crystal	space group	system	method	remark	result
amorphous InGaZnO4 of low density (4.75 g/cm³)	-	O atom (bonded to 2 In and 1 Ga; 3.16 Å from the defect) at an O vacancy (charge +2; the missing O was bonded to 1 In, 1 Ga and 1 Zn; nearest metals Zn at 1.9 Å, In at 2.2 Å, Ga at 2.5 Å, Ga at 3.2 Å and Ga at 3.3 Å)	r2SCAN	such values missed their lab check; a learned potential made the glass	nuclear quadrupole coupling constant C_Q of ¹⁷O 6.02 MHz; EFG asymmetry parameter η 0.43
Si-site Cl at the commensurate tetragonal WSi2(110)/TiN(111) heterointerface, Ti-terminated on the TiN side	-	most stable solute position, Γ = 1/0.71 atoms/nm², 4:9 interface supercell, twisted by 0.2°, TiN lattice strained 1.2% and 0.4%	r2SCAN	an idealized interface, with no sites tried inside the TiN	solute-to-nearest-Ti distance for the Cl solute 2.28 Å; solute-to-nearest-W distance for the Cl solute 2.46 Å; solute-to-nearest-Si distance for the Cl solute 2.66 Å; Bader charge of the Cl solute -0.82 e; atomic magnetic moment of the Cl solute, Hirshfeld partitioning 0.00 Bohr magnetons; Voronoi volume of the Cl solute 14.6 Å³
Al monovacancy on the Al termination of D022-type Al3Ti(001)	-	without reconstruction, thermodynamically most stable termination	RPBE	the same calculation in r2SCAN missed its lab check on pure metals' adatoms	migration energy E_m 0.24 eV; activation energy for diffusion (formation + migration), stoichiometric crystal at 300 °C 0.88 eV
ordered In0.125Al0.875N	Cm, No. 8	Cd_{In}, alloy with an ordered atomic arrangement	DD-RSH-CAM	a lower state may be missing; this method missed its lab check on levels	spectral width of the emission at T = 300 K (e⁻ capture, initial q = 0) 0.54 eV
gas-phase dissociative ionization e⁻ + TiCl4(OMe2) → TiCl3(OMe2) + Cl⁺ + 2 e⁻	-	-	B2GP-PLYP-D3(BJ)//ωB97X-D3(BJ)	not checked against measurements	0 K thermochemical limit for the reaction 16.13 eV
the gas-phase dissociative ionization e⁻ + ZrClBr2 → ZrBr2⁺ + Cl + 2 e⁻	-	-	PBE0-D3(BJ)//ωB97X-D3(BJ)	not checked against measurements	0 K thermochemical limit for the reaction 12.31 eV
GaMe3 adsorbed on α-cristobalite SiO2(101) with 2.4 OSiMe3 and 2.4 OH per nm²	-	not dissociated, surface concentration 0.61E14 cm-2	HSE06-D3//r2SCAN+rVV10	not checked against measurements; distant slab atoms move, so it may depend on the cell's size; one of several forms of this termination	adsorption energy, negative when adsorption is favourable -0.65 eV
amorphous HfO2 with 6.7 OH per nm²	-	reaction O-H* + MoCl5 → O-MoCl4* + HCl, 1.19 nm² cell	rev-vdW-DF2//r2SCAN+rVV10	not checked against measurements; one patch of a glass that a learned potential made; other bonds change too	E(adsorbed products) − E(separated reactants) -1.87 eV; reaction energy between isolated reactants and isolated products -1.34 eV; ΔE_des (gaseous product) 0.53 eV
homogeneous gas reaction MoO2Cl2 + HCl → MoO(OH)Cl3 (addition route)	-	-	ωB97X-D3(BJ)	-	Hirshfeld partial charge on Mo in the reaction product 0.88 e
gas-phase dissociative electron attachment e⁻ + GeH(OMe) → Ge(OMe) + H⁻	-	-	ωB97M-V//ωB97X-D3(BJ)	not checked against measurements	0 K thermochemical limit for the reaction 2.14 eV
an isolated pair of neutral Os and Au atoms	-	lowest electronic state found, positive if the Au end is positive	scalar-relativistic r2SCAN	-	electric dipole moment μ(r = 1 Å) -1.01 D; electric dipole moment μ(r = 1.1 Å) -1.14 D; electric dipole moment μ(r = 1.2 Å) -1.51 D; electric dipole moment μ(r = 1.3 Å) 0.38 D; electric dipole moment μ(r = 1.4 Å) 0.29 D; electric dipole moment μ(r = 1.5 Å) -0.83 D
tetragonal (P42/nmc) HfO2 with Gd on 6.25% of the cation sites and Nb on 6.25% of the cation sites	-	stress-free, one quasi-random Hf28Gd2Nb2O64 cell	LDA	not checked against measurements; the tetragonal cell is distorted, and is tetragonal only on average; 4f levels left out	calculated electronic band gap (counting any defect levels) 3.2 eV
initially bare TiN(100), then modified (N replaced by 3 F: 1.4 per nm²)	-	recoil ejection of F from the surface, F recoil perpendicular to and away from the surface, outermost site, 1 F–Ti surface bond, cell area 0.71 nm², 0 K	r2SCAN molecular dynamics	not checked against measurements; the fragment may still share charge with the slab where its flight was stopped	recoil energy at the ejection threshold 6.23 eV; ratio of the recoil energy threshold to the removal energy with atoms held fixed 1.02
isolated Ir atom on unsupported graphene with a divacancy whose rim has 4 C sites occupied by O	-	-	rev-vdW-DF2 on r2SCAN+rVV10 geometries	not checked against measurements; a lower state that displaces an atom of the sheet isn't counted	activation energy for penetration of the sheet from its lowest-energy site 1.75 eV
PtAl	P213	free-standing 1.5 nm diameter [110] nanowire, 84 atoms per repeat, as Al42Pt42	PBEsol on rescaled r2SCAN geometries	this method missed its lab check on elements' work functions	Φ 4.62 eV
Ru2Si	Pnma, No. 62	free-standing (010) nanofilm (thickness 0.4 nm), d = 2 ML, current parallel to [100], T = 300 K	r2SCAN	not checked against measurements; very sensitive to the Fermi level	ballistic conductance divided by width (G_b/W) 1.79 G₀/nm; ballistic conductance per unit cross-sectional area 0.347 ×10¹⁵ S/m²; (G_bal/A)/(G_bal/A)_bulk 0.692; (σ/τ)/(σ/τ)_bulk at equal constant τ 0.836